Simulation summary

r2SCAN run on KBaMg2Si2 (P4mm, No. 99), elements: Mg and Si finished: lowest Mg–Si antisite pair formation energy = 0.33 eV